Computed values

1. WSSe (P-6m2), (0001) in-plane biaxial strain of +2%, no out-of-plane cell relaxation: r²SCAN average electron effective mass 0.42 m0